{"compound": "C3H6N10O3", "space_group": "No. 1", "system": "2 GPa", "method": "r2SCAN+D3(BJ)", "theoretical E_g [eV]": 1.3}
{"compound": "RhNiCsCl6", "space_group": "No. 162", "system": "strained +4.5% in shear between [11-20] and [1-100]", "method": "DFT-r2SCAN", "magnetic moment per atom [μ_B/atom]": 0.2}
{"compound": "Pt5Co", "space_group": "No. 12", "method": "PET-OMat-S (machine-learned potential)", "atomic volume [A^3/atom]": 15}
{"compound": "CdLaPO", "space_group": "No. 166", "method": "DFT-r2SCAN", "atomic volume [A^3/atom]": 20}
{"compound": "Mn2NiAl3", "space_group": "P4/mmm", "method": "DFT-PBEsol", "bulk modulus B [GPa]": 149}
{"compound": "IrMo2O6", "space_group": "No. 164", "method": "DFT-PBEsol", "remark": "not the ground state", "formation energy [eV/atom]": -1.3}
{"compound": "Bi2Sb4SeTe8", "space_group": "Cm", "system": "+3.6% biaxial strain in the (001) plane, other dimensions held", "method": "GW (G0W0 from r2SCAN)", "theoretical smallest valence-to-conduction band gap at the same k-point [eV]": 0.578}
{"compound": "WN2", "space_group": "No. 166", "method": "DFT-r2SCAN", "remark": "doubtful", "theoretical density [g/cm3]": 12.01, "expt.": "WN2 (phase not stated): density 7.7 g/cm³ (298 K)"}
{"compound": "Sn4Rh5CoZr4", "space_group": "No. 6", "method": "DFT-r2SCAN", "spin polarization P close to the Fermi level [%]": 30.65, "largest on-site spin moment [μB]": 1.177}
{"compound": "Cd2SeO", "space_group": "No. 115", "method": "DFT-PBEsol", "bulk modulus B [GPa]": 70}
{"compound": "MnIr5V2", "space_group": "No. 38", "method": "DFT-PBEsol", "atomic volume [A^3/atom]": 13}
{"compound": "Nb7Ge", "space_group": "No. 200", "method": "DFT-HSE06", "remark": "without LO-TO splitting", "highest-frequency Γ mode without LO–TO splitting [1/cm]": 272}